Computed values

Task: estimate the rev-vdW-DF2 result for the reaction AlH(CH3)2Cl* → AlH(CH3)2* + Cl* on Al/Ru-terminated RuAl(110) (remark: the saddle is mainly another motion than the bond's breaking; further bonds break past the saddle).
Answer: dTS(Al-Cl), breaking bond 2.71 Å, imaginary frequency of the transition state (magnitude, rigid slab) 370 cm-1, Q_ads^TS (Bader, net) -0.47 e and ZPE correction to the forward barrier -0.03 eV